{"formula": "GaAs", "case": "Al migration by the interstitial mechanism, zinc-blende, charge +1", "xc": "HSE06 hybrid DFT", "migration energy for three-dimensional diffusion [eV]": 1.45}
{"formula": "α-quartz SiO2", "case": "interstitial gallium (Ga_i) diffusion, q=+3", "xc": "HSE06 hybrid DFT", "remark": "this method missed its lab check", "ΔEm ([0 0 1] direction) [eV]": 0.13}
{"formula": "zircon-type HfSiO4", "case": "interstitial chlorine (Cl_i) diffusion, q=+1", "xc": "RPA+ on HSE06's orbitals", "remark": "The lowest form's or the saddle's largest moves, in the smaller cell and then in HSE06, add up to over 0.8 Å, so HSE06's value is less sure; this method missed its lab check", "ΔEm ([0 0 1] direction) [eV]": 0.28}
{"formula": "rock-salt MgO", "case": "interstitial chlorine (Cl_i) diffusion, q=+1", "xc": "HSE06 hybrid DFT", "remark": "this method missed its lab check", "migration energy for three-dimensional diffusion [eV]": 2.22}
{"formula": "zinc-blende BAs", "case": "v_B-mediated Ca_B diffusion, q=-4", "xc": "r2SCAN meta-GGA", "remark": "The guest and the vacancy have formal charges of one sign, so they may repel, and be kept together only by the definition; The r2SCAN search in 216 sites also met a path whose top is at only about 3.2 eV", "migration barrier in all three dimensions [eV]": 3.70}
{"formula": "rutile SnO2", "case": "v_O-mediated F_O diffusion, q=+3", "xc": "RPA+ on r2SCAN's orbitals", "remark": "The guest and the vacancy have formal charges of one sign, so they may repel, and be kept together only by the definition; this method missed its lab check", "migration energy for three-dimensional diffusion [eV]": 1.48}
{"formula": "bixbyite Y2O3", "case": "interstitial silver (Ag_i) diffusion, q=+1", "xc": "r2SCAN meta-GGA", "remark": "this method missed its lab check", "migration energy for three-dimensional diffusion [eV]": 0.47}
{"formula": "3C-SiC", "case": "interstitial molybdenum (Mo_i) diffusion, q=0", "xc": "RPA+ on HSE06's orbitals", "remark": "this method missed its lab check", "migration energy for three-dimensional diffusion [eV]": 2.67}
{"formula": "bulk 2H-WSe2", "case": "interstitial boron (B_i) diffusion, q=+1", "xc": "HSE06 hybrid DFT", "Em in the (0 0 1) plane [eV]": 0.96}
{"formula": "zinc-blende ZnS", "case": "v_S-mediated Se_S diffusion, q=0", "xc": "HSE06 hybrid DFT", "remark": "The r2SCAN search in 64 sites also met a path whose top is at only about 2.9 eV; The lowest form's or the saddle's largest moves, in the smaller cell and then in HSE06, add up to over 0.8 Å, so HSE06's value is less sure", "migration barrier in all three dimensions [eV]": 3.29, "highest transition-state energy among solute hops [eV]": 2.82}
{"formula": "polar orthorhombic HfO2", "case": "interstitial nitrogen (N_i) diffusion, q=-3", "xc": "RPA+ on HSE06's orbitals", "remark": "r2SCAN's barrier changed by -0.35 eV from the smaller supercell to the larger, so it may not be converged in the cell's size; r2SCAN's value in the smaller cell, where this and the later corrections are taken, differs from the larger cell's by 0.34 eV; this method missed its lab check", "ΔEm ([0 0 1] direction) [eV]": 1.31}
{"formula": "CaF2", "case": "Zn migration by the vacancy mechanism, fluorite-type, on Ca's site, paired with a vacancy of Ca, charge -2", "xc": "HSE06 hybrid DFT", "remark": "this method missed its lab check", "migration energy for three-dimensional diffusion [eV]": 1.67}